DFT results

| Formula | Space group | System | Method | Remark | Result |
|---|---|---|---|---|---|
| Sr2Ga2Al | C2/m | (010) surface, 6.9 Å thick | DFT-PBEsol | - | ⟨d_NN⟩ 2.852 Å; film thickness measured between the outermost atomic centers 5.118 Å; shortest interatomic distance 2.504 Å |
| LiTbSe2 | R-3m | - | DFT-PBEsol | - | a 4.030 Å; cell parameter along the c axis 19.09 Å; density 6.006 g/cm^3; ⟨d_NN⟩ 2.809 Å; shortest interatomic distance 2.799 Å |
| TlCrOsO6 | P312 | (11-20) surface, 10.2 Å film | HISS | - | IP 7.2 eV |
| Hf2V3Rh | R-3m | neutral Vac_V, cell size N_atoms = 24 | DFT (r2SCAN) | - | avg. 1NN radial relaxation around the defect (+ outward, − inward) -0.053 Å; largest displacement of a host atom 0.094 Å |
| BaNi2Ge | P6_3/mmc | (10-10) surface, 10.7 Å thick | DFT (r2SCAN) | - | E_surf 1.3 J/m² |
| CePdCd | P-62m | (10-10) surface, 13.1 Å thick | DFT-PBEsol | - | calculated energy gap 0.0 eV |
| Pt5Ge2 | C2/c | - | DFT (r2SCAN) | - | shortest interatomic distance 2.462 Å |
| AlB2-type ScB2 | P6/mmm | Sb substituting for Sc, 1 in 8 | hybrid DFT (HSE06) | - | energy of substitution 5.7 eV |
| TiCu5 | F-43m | neutral Ti vacancy, 24-atom cell, Cu-rich | WC | doubtful: it includes the strain energy of another functional's geometry | E_form 2.8 eV |
| ordered Zr3In0.5Al0.5 | Pm-3 | - | HISS | - | N(E) within ~0.4 eV of E_F 0.892 states/eV per atom |
| ordered Ta0.5Nb0.5W2 | P-3m1 | - | DFT (r2SCAN) | - | average volume per atom 16 Å^3/atom |
| Ta5Nb6Pd | Immm | (001) surface, 13.7 Å film | DFT-PBEsol | - | E_surf 2.7 J/m² |
| ordered Mg0.5Hg0.5S | - | (010) slab, ~9 Å thick, indexed on the ordered crystal's axes, outermost Hg replaced by Pb | PBEsol+U | - | E_vac − E_CBM 4.8 eV |
| ordered Si0.5Ge0.25Sn0.25 | Ama2 | (100) surface, H-terminated 8.0 Å slab | rev-vdW-DF2 | - | IP 4.7 eV |
| In2Se5 | I4/m | (100) surface, 7.3 Å thick | DFT-PBEsol | - | E_vac − E_CBM 4.3 eV |
| Zr2PdNi3Al2 | P3m1 | Ga_Al (next to 3 Ni and 3 Pd), substitution level 1/8 | r²SCAN+SOC | doubtful: it includes the strain energy of another functional's geometry | energy of substitution 0.2 eV |